| formula | symmetry | theory | heat of formation [eV per atom] | measured |
|---|---|---|---|---|
| Ca2Mg4AsP3 | P-3m1 | r2SCAN+rVV10 | -1.14 | - |
| WHfBaKO₅N | Imm2 | DFT-r2SCAN | -2.70 | - |
| Ir₃Mo₃Si | P6₃/m | r2SCAN+rVV10 | -0.23 | - |
| Sr2SnS3 | P21/m | HSE06+D3 | -1.80 | - |
| CuSeO₄ | P1̄ | r2SCAN+U+rVV10 | -0.75 | CuSeO4 (phase not stated): formation enthalpy -114.36 kcal/mol (298 K) |
| Ga₄Hf₁₂Y₆N₉ | C2/m | DFT-r2SCAN | -1.35 | - |
| Cu2V2O7 | Cmcm | r2SCAN+U+rVV10 | -1.72 | - |
| Heusler Ga₂IrLi | - | r2SCAN+rVV10 | -0.53 | - |
| ScSi | Pnma | DFT-r2SCAN | -0.87 | - |
| Y₂LiSbO₆ | R3 | DFT-r2SCAN | -2.80 | - |
| Sr₃Te₂Br₂ | R3̄m | r2SCAN+rVV10 | -2.18 | - |
| Ta₂FeCu₃Cs₆Se₄S₈ | Fddd | DFT-r2SCAN | -1.14 | - |
| TaNb4Pb | Pmmn | DFT-r2SCAN | 0.15 | - |
| V₂MnO₇ | C2/c | r2SCAN+U | -2.07 | - |
| PdTeS | P3m1 | r2SCAN+rVV10 | -0.29 | - |
| Cu3Cd2Ga | P4132 | DFT-r2SCAN | -0.08 | - |
| Nb₇InNa₂₆O₃₂ | P1 | DFT-r2SCAN | -2.27 | - |
| CdBe₄Po₅ | I4̄ | SCAN | -0.07 | - |
| Ti9Si5Te2 | P21/c | DFT-r2SCAN | -0.79 | - |
| HfB₂O₅ | P2₁/c | PBE0 | -2.94 | - |
| SnSc₂₃Se₂₄S₂₄ | P1̄ | DFT-r2SCAN | -1.64 | - |
| Be₆Mn₂Si | P3̄m1 | DFT-r2SCAN | -0.16 | - |
| NbHfO₄ | P2₁ | SCAN | -3.25 | - |
| Sc3Ti4WN8 | Cm | DFT-r2SCAN | -1.82 | - |